DFT results

* Sn3SeI2Br2 (space group #164): r²SCAN ion-clamped dielectric constant 8.09
* LiIr2Zn (space group #225): r²SCAN magnetic moment 0.00 μ_B/atom